{"compound": "stepped Si(001)-(2×1) with nonrebonded SB steps, H-terminated except at the reaction site", "system": "reaction SiH4(g) → SiH3* + H* (dissociative adsorption) at two neighbouring atoms of a step's edge (bare Si and bare Si), 4.73 nm² slab cell", "method": "r2SCAN+rVV10", "R(Si-Si) in the transition-state geometry, new bond [angstrom]": 3.22, "TS distance between the H and Si atoms that become bonded [angstrom]": 1.72, "transition-state interatomic distance of the Si–H bond broken in the reaction [angstrom]": 1.64, "lower bound on the TS imaginary frequency [1/cm]": 76}